TM run on In [I4/mmm], Li substituting for In, 1 in 32 finished: N(E) within ~0.4 eV of EF = 0.434 states/eV per atom
GGA-PBEsol run on rubidium pentafluoroantimonate [Cmcm], Mg_Sb, 1 in 4 finished: total magnetization of the cell = 1 Bohr magnetons, largest local spin magnetic moment μ_spin = 0.192 Bohr magnetons
r²SCAN run on CoK2CsO2 [I4/mmm], Rb_Cs, 1 in 5 finished: substitutional energy = 0.09 eV
r²SCAN run on CaMg5P4 [P-3m1], neutral Mg vacancy (site 1 of 3), 40-atom cell finished: average outward displacement of the defect's nearest neighbors = 0.083 angstrom, maximum change in position of a host atom = 0.174 angstrom
HSE06 run on CuAgSr, (11-20) slab, about 11 Å thick, with Pd for the outermost Ag finished: theoretical band-gap energy = 0.00 eV
GGA-PBEsol run on TiSiC2 [P-4m2], N_C, 1 in 16 (remark: doubtful) finished: total magnetization of the cell = 0.000 Bohr magnetons, largest local spin magnetic moment μ_spin = 0.000 Bohr magnetons
HSE06 run on CdAu2O4 [I41/a] finished: atomic volume = 12.8 A^3/atom
GGA-PBEsol run on PbZr2C MAX phase (11-20), 6.7 Å film finished: N(E) within ~0.2 eV of EF = 0.736 states/eV per atom
HSE06 run on SnNiPtSc (1 1 0) [F-43m], 9.0 Å film finished: theoretical band-gap energy = 0.00 eV
GGA-PBEsol run on ZrNi5As [P4/mmm] finished: N(E) within ~0.4 eV of EF = 0.430 states/eV per atom
GGA-PBEsol run on SnRh2Y [P63/mmc] finished: formation energy = -0.74 eV atom⁻¹
r²SCAN run on Co2La3Si2N3 (1 0 0) [I4/mmm], 7.5 Å film finished: mean nearest-neighbor separation = 2.127 angstrom, distance between the top and bottom atomic planes of the slab = 6.053 angstrom, shortest interatomic distance d_min = 1.765 angstrom